Calculated properties

Formula  Method  Remark  Result
P-3m1 Mg3Nb6O11(01-12) on I4/mmm Ba2ZrO4(110)  r2SCAN+rVV10  -  work of separation 1.56 J/m^2; shortest distance across the interface 2.05 Å; dipole potential step across the interface 1.04 eV
AlGaAs<sub>2</sub>(100) [P-4m2] [zincblende (110)] on top of Mg<sub>2</sub>Ge(111) [Fm-3m]  r2SCAN+rVV10  -  work of separation 0.756 J/m^2; shortest distance across the interface 2.51 Å; dipole potential step across the interface 1.55 eV
TiAl(101) [P4/mmm] on top of KAgO(101) [I4/mmm]  r2SCAN+rVV10  this method failed a lab check: work of separation  work of separation 2.18 J/m^2
BaHBr(101) [P4/nmm] on top of AlGaAs<sub>2</sub>(100) [P-4m2] [zincblende (110)]  r2SCAN+rVV10  -  work of separation 0.726 J/m^2; shortest distance across the interface 1.72 Å; dipole potential step across the interface -1.40 eV
Ir(111) [Fm-3m] on top of Bi<sub>2</sub>GeTe<sub>4</sub>(0001) [R-3m]  r2SCAN+rVV10  this method failed a lab check: work of separation  work of separation 1.70 J/m^2
Cc Cu2SiS3(010) on Pm-3m BaSnO3(110)  r2SCAN+rVV10  -  work of separation 1.67 J/m^2; shortest distance across the interface 1.63 Å; dipole potential step across the interface 0.842 eV
WC(10-10) [P-6m2] on top of MnAs(10-10) [P6<sub>3</sub>/mmc], lattice match 2  r2SCAN+rVV10  -  work of separation 2.14 J/m^2; shortest distance across the interface 1.92 Å; work function difference (WC minus MnAs) 0.636 eV
AgCuS(010) [Cmcm] on top of AlInP<sub>2</sub>(100) [P-4m2] [zincblende (110)], lattice match 3  r2SCAN+rVV10  -  work of separation 1.12 J/m^2; shortest distance across the interface 2.13 Å; dipole potential step across the interface 0.460 eV
P21/m HfTe3(001) on Fddd TiSi2(111)  r2SCAN+rVV10  -  work of separation 0.678 J/m^2; shortest distance across the interface 2.75 Å; work function difference (HfTe<sub>3</sub> minus TiSi<sub>2</sub>) 0.193 eV
BaMg<sub>2</sub>As<sub>2</sub>(0001) [P-3m1] on top of SrIn<sub>2</sub>P<sub>2</sub>(0001) [P6<sub>3</sub>/mmc]  r2SCAN+rVV10  -  work of separation 1.07 J/m^2; shortest distance across the interface 2.68 Å; dipole potential step across the interface -0.924 eV
Hf(0001) [P6<sub>3</sub>/mmc] on top of Sb(0001) [R-3m]  r2SCAN+rVV10  -  work of separation 1.78 J/m^2; shortest distance across the interface 2.77 Å; work function difference (Hf minus Sb) 0.379 eV
YP(100) [Fm-3m] on top of NdSb(100) [Fm-3m]  r2SCAN+rVV10  -  work of separation 0.701 J/m^2; shortest distance across the interface 3.05 Å; work function difference (YP minus NdSb) 0.0608 eV